Q: What does PBEsol give for tetragonal NiFeV4 in P4/mmm?
A: The single-crystal elastic constant C13 is 164.7 GPa, the single-crystal elastic constant C33 is 304.1 GPa, the single-crystal elastic constant C44 is 73.88 GPa, the largest atomic spin magnetic moment is 0.671 μ_B, the VRH Poisson's ratio is 0.388 and the polycrystalline longitudinal sound velocity is 6.221 km s⁻¹.

Q: What does PBEsol give for CsAgCdTe2 in I-4m2?
A: The single-crystal elastic constant C13 is 14.74 GPa, the single-crystal elastic constant C33 is 31.72 GPa, the single-crystal elastic constant C44 is 3.71 GPa, the VRH Poisson's ratio is 0.353, the polycrystalline longitudinal sound velocity is 2.321 km s⁻¹ and the transverse elastic wave velocity in the polycrystal is 1.106 km s⁻¹.

Task: estimate the rVV10 result for trigonal MnTiTe4 in P-3m1.
Answer: single-crystal elastic constant C13 22.31 GPa, single-crystal elastic constant C33 38.82 GPa, single-crystal elastic constant C44 13.48 GPa, largest atomic spin magnetic moment 3.007 μ_B and VRH Poisson's ratio 0.279

Q: What does PBEsol give for hexagonal PdYAs in P-6m2?
A: The single-crystal elastic constant C13 is 59.57 GPa, the single-crystal elastic constant C33 is 131.5 GPa, the single-crystal elastic constant C44 is 44.35 GPa, the isotropically averaged Drude plasma energy is 3.941 eV, the in-plane Drude plasma frequency is 3.734 eV and the free-carrier plasma energy in the c direction is 4.326 eV.

Q: What does vdW-DF2 give for trigonal NaScTe2 in P-3m1?
A: The single-crystal elastic constant C13 is 13.72 GPa, the single-crystal elastic constant C33 is 49.85 GPa, the single-crystal elastic constant C44 is 14.35 GPa, the VRH Poisson's ratio is 0.253, the polycrystalline longitudinal sound velocity is 3.592 km s⁻¹ and the transverse elastic wave velocity in the polycrystal is 2.066 km s⁻¹.

Q: What does LDA give for tetragonal AlAuSe2 in P4_2/m?
A: The single-crystal elastic constant C13 is 10.17 GPa, the single-crystal elastic constant C33 is 63.41 GPa, the single-crystal elastic constant C44 is 4.71 GPa, the VRH Poisson's ratio is 0.332, the polycrystalline longitudinal sound velocity is 2.262 km s⁻¹ and the transverse elastic wave velocity in the polycrystal is 1.135 km s⁻¹.

Q: What does N12 give for tetragonal Al2CdGeN4 in I-42m?
A: The single-crystal elastic constant C13 is 150.6 GPa, the single-crystal elastic constant C33 is 238.1 GPa, the single-crystal elastic constant C44 is 138.5 GPa, the VRH Poisson's ratio is 0.277, the polycrystalline longitudinal sound velocity is 7.668 km s⁻¹ and the transverse elastic wave velocity in the polycrystal is 4.256 km s⁻¹.

Task: estimate the PBEsol result for hexagonal AuBaAs in P-6m2.
Answer: single-crystal elastic constant C13 27.99 GPa, single-crystal elastic constant C33 83.14 GPa, single-crystal elastic constant C44 26.25 GPa, VRH Poisson's ratio 0.271, polycrystalline longitudinal sound velocity 3.472 km s⁻¹ and transverse elastic wave velocity in the polycrystal 1.945 km s⁻¹

Q: What does PBEsol give for tetragonal Al2ZnHf in I4/mmm?
A: The single-crystal elastic constant C13 is 63.34 GPa, the single-crystal elastic constant C33 is 190.4 GPa, the single-crystal elastic constant C44 is 69.14 GPa, the isotropically averaged Drude plasma energy is 5.404 eV, the in-plane Drude plasma frequency is 5.407 eV and the free-carrier plasma energy in the c direction is 5.396 eV.

Task: estimate the HSE06 result for tetragonal Ga2CoRu in P4/mmm.
Answer: single-crystal elastic constant C13 145.9 GPa, single-crystal elastic constant C33 366.1 GPa, single-crystal elastic constant C44 129.3 GPa, VRH Poisson's ratio 0.269, polycrystalline longitudinal sound velocity 6.144 km s⁻¹ and transverse elastic wave velocity in the polycrystal 3.455 km s⁻¹

Task: estimate the PBEsol result for hexagonal CuRbS in P6_3/mmc.
Answer: single-crystal elastic constant C13 17.12 GPa, single-crystal elastic constant C33 66.56 GPa, single-crystal elastic constant C44 19.79 GPa, VRH Poisson's ratio 0.249, polycrystalline longitudinal sound velocity 4.360 km s⁻¹ and transverse elastic wave velocity in the polycrystal 2.521 km s⁻¹

Task: estimate the PBEsol result for ZrPdAg in I4mm.
Answer: single-crystal elastic constant C13 106.7 GPa, single-crystal elastic constant C33 253.0 GPa, single-crystal elastic constant C44 63.00 GPa, isotropically averaged Drude plasma energy 4.123 eV, in-plane Drude plasma frequency 4.298 eV and free-carrier plasma energy in the c direction 3.749 eV

Q: What does rVV10 give for VZrS3Te in P3m1?
A: The single-crystal elastic constant C13 is 11.09 GPa, the single-crystal elastic constant C33 is 43.91 GPa, the single-crystal elastic constant C44 is 9.94 GPa, the largest atomic spin magnetic moment is 1.189 μ_B and the VRH Poisson's ratio is 0.267.

Task: estimate the PBEsol result for tetragonal AlZn2CuSe4 in I-42m.
Answer: single-crystal elastic constant C13 57.15 GPa, single-crystal elastic constant C33 93.63 GPa, single-crystal elastic constant C44 40.32 GPa, VRH Poisson's ratio 0.314, polycrystalline longitudinal sound velocity 4.598 km s⁻¹ and transverse elastic wave velocity in the polycrystal 2.394 km s⁻¹

Q: What does PBEsol give for tetragonal Ni2CoIrSi2 in P4mm?
A: The single-crystal elastic constant C13 is 183.4 GPa, the single-crystal elastic constant C33 is 397.9 GPa, the single-crystal elastic constant C44 is 66.58 GPa, the largest atomic spin magnetic moment is 0.664 μ_B and the VRH Poisson's ratio is 0.371.

Task: estimate the r2SCAN+rVV10 result for tetragonal Mn5SbTe2 in I4/mmm (remark: doubtful: it relaxed to a cell whose proportions differ from the given one's by over 8%).
Answer: single-crystal elastic constant C13 12.46 GPa, single-crystal elastic constant C33 37.78 GPa, single-crystal elastic constant C44 18.47 GPa, largest atomic spin magnetic moment 4.001 μ_B and VRH Poisson's ratio 0.123

Q: What does PBEsol give for tetragonal CuAgZnPd in P4mm?
A: The single-crystal elastic constant C13 is 143.4 GPa, the single-crystal elastic constant C33 is 156.7 GPa, the single-crystal elastic constant C44 is 84.72 GPa, the isotropically averaged Drude plasma energy is 7.075 eV, the in-plane Drude plasma frequency is 6.956 eV and the free-carrier plasma energy in the c direction is 7.308 eV.

Q: What does HSE06 give for tetragonal AuFeBa2N in P4/mmm?
A: The single-crystal elastic constant C13 is 20.25 GPa, the single-crystal elastic constant C33 is 165.9 GPa, the single-crystal elastic constant C44 is 22.47 GPa, the largest atomic spin magnetic moment is 2.847 μ_B, the VRH Poisson's ratio is 0.276 and the polycrystalline longitudinal sound velocity is 3.503 km s⁻¹.

Q: What does PBEsol give for rhombohedral Al4GaSb5 in R3m?
A: The single-crystal elastic constant C13 is 28.38 GPa, the single-crystal elastic constant C33 is 103.5 GPa, the single-crystal elastic constant C44 is 26.07 GPa, the VRH Poisson's ratio is 0.267, the theoretical Vickers hardness (Hv, empirical model) is 4.447 GPa and the polycrystalline longitudinal sound velocity is 4.540 km s⁻¹.

Q: What does PBEsol give for trigonal HgNaRbF6 in P312 (remark: doubtful: the cell is unstable against strain in DFT)?
A: The single-crystal elastic constant C13 is 14.68 GPa, the single-crystal elastic constant C33 is 22.11 GPa, the single-crystal elastic constant C44 is 10.32 GPa, the Voigt–Reuss–Hill shear modulus is 6.68 GPa, the Hill Young's modulus EH is 18.09 GPa and the VRH Poisson's ratio is 0.355.

Q: What does vdW-DF2 give for AgTlS in P4/nmm?
A: The single-crystal elastic constant C13 is 24.06 GPa, the single-crystal elastic constant C33 is 27.01 GPa, the single-crystal elastic constant C44 is 1.00 GPa and the VRH Poisson's ratio is 0.431.

Task: estimate the PBEsol result for trigonal Zn2SeTe in P3m1.
Answer: single-crystal elastic constant C13 32.43 GPa, single-crystal elastic constant C33 110.4 GPa, single-crystal elastic constant C44 20.82 GPa, VRH Poisson's ratio 0.305, polycrystalline longitudinal sound velocity 4.013 km s⁻¹ and transverse elastic wave velocity in the polycrystal 2.124 km s⁻¹

Task: estimate the PBEsol result for trigonal ZrTi2Sr3O9 in P-3m1.
Answer: single-crystal elastic constant C13 113.2 GPa, single-crystal elastic constant C33 291.2 GPa, single-crystal elastic constant C44 115.6 GPa, VRH Poisson's ratio 0.252, polycrystalline longitudinal sound velocity 7.747 km s⁻¹ and transverse elastic wave velocity in the polycrystal 4.463 km s⁻¹

Task: estimate the HSE06 result for tetragonal ZnCdMg2Te4 in I-42m.
Answer: single-crystal elastic constant C13 33.17 GPa, single-crystal elastic constant C33 53.07 GPa, single-crystal elastic constant C44 21.17 GPa, VRH Poisson's ratio 0.325, polycrystalline longitudinal sound velocity 3.623 km s⁻¹ and transverse elastic wave velocity in the polycrystal 1.843 km s⁻¹